KMnCl3 in P4/mbm, (100) surface plane, 10.3 Å thick by HSE06 hybrid DFT (remark: not the ground state) => ⟨dNN⟩ 2.604 angstrom, geometric slab thickness excluding atomic radii 9.817 angstrom, shortest interatomic distance 2.339 angstrom
Ti3Ru4Zn in R-3m, (11-20) surface plane, 10.7 Å thick by r2SCAN meta-GGA => ⟨dNN⟩ 2.553 angstrom, geometric slab thickness excluding atomic radii 8.830 angstrom, shortest interatomic distance 2.480 angstrom
Co8Al in I4/mmm, (001) surface, 3.5 Å film by r2SCAN meta-GGA => ⟨dNN⟩ 2.429 angstrom, geometric slab thickness excluding atomic radii 2.146 angstrom, shortest interatomic distance 2.406 angstrom
WNiAl in Cmmm, (010) surface plane, 14.7 Å thick by r2SCAN meta-GGA => ⟨dNN⟩ 2.493 angstrom, geometric slab thickness excluding atomic radii 12.99 angstrom, shortest interatomic distance 2.420 angstrom
Mg3Pd, (11-20)-cut slab, ~12 Å thick, outermost Mg replaced by Au by GGA-PBEsol => ⟨dNN⟩ 2.629 angstrom, thickness between the outermost atoms 8.892 angstrom, nearest-neighbour separation between a substitutional atom and the host film 2.636 angstrom
CaCuBi in P63mc, (10-10) surface, 8.0 Å film by GGA-PBEsol => ⟨dNN⟩ 2.722 angstrom, geometric slab thickness excluding atomic radii 6.827 angstrom, shortest interatomic distance 2.576 angstrom
Fe5Sn in P-3m1, (10-10) surface, 10.6 Å film by r2SCAN meta-GGA => ⟨dNN⟩ 2.439 angstrom, geometric slab thickness excluding atomic radii 9.372 angstrom, shortest interatomic distance 2.303 angstrom
TiSnS4 in P2_1/c, (001) surface plane, 6.1 Å thick by r2SCAN meta-GGA => ⟨dNN⟩ 2.326 angstrom, geometric slab thickness excluding atomic radii 5.268 angstrom, shortest interatomic distance 2.059 angstrom
Ti3Al7 in C2/m, (110) surface plane, 11.2 Å thick by r2SCAN meta-GGA => ⟨dNN⟩ 2.693 angstrom, geometric slab thickness excluding atomic radii 10.37 angstrom, shortest interatomic distance 2.598 angstrom
Fe3Ni5 in R3m, (11-20) surface plane, 6.2 Å thick by GGA-PBEsol => ⟨dNN⟩ 2.370 angstrom, geometric slab thickness excluding atomic radii 5.070 angstrom, shortest interatomic distance 2.327 angstrom
TiTe in Pnma, (010) surface plane, 11.0 Å thick by r2SCAN meta-GGA => ⟨dNN⟩ 2.671 angstrom, geometric slab thickness excluding atomic radii 10.04 angstrom, shortest interatomic distance 2.631 angstrom
Tl2ZnSnSe4 in I-42m, (100) surface, 8.0 Å film by HSE06 hybrid DFT => ⟨dNN⟩ 2.712 angstrom, geometric slab thickness excluding atomic radii 6.794 angstrom, shortest interatomic distance 2.478 angstrom
Ni3Cu5In4 in P-3m1, (10-10) surface plane, 7.4 Å thick by r2SCAN meta-GGA => ⟨dNN⟩ 2.524 angstrom, geometric slab thickness excluding atomic radii 6.180 angstrom, shortest interatomic distance 2.446 angstrom
MgZn2SSe2 in P3m1, (11-20) surface, 8.0 Å film by HSE06 hybrid DFT => ⟨dNN⟩ 2.380 angstrom, geometric slab thickness excluding atomic radii 6.692 angstrom, shortest interatomic distance 2.285 angstrom
Ag3CuIn3 in P63/mmc, (0001) surface, 11.2 Å film by r2SCAN meta-GGA => ⟨dNN⟩ 2.719 angstrom, geometric slab thickness excluding atomic radii 9.280 angstrom, shortest interatomic distance 2.707 angstrom
KPbF2Br in Cmcm, (100) surface, 8.9 Å film by HSE06 hybrid DFT => ⟨dNN⟩ 2.568 angstrom, geometric slab thickness excluding atomic radii 8.785 angstrom, shortest interatomic distance 2.244 angstrom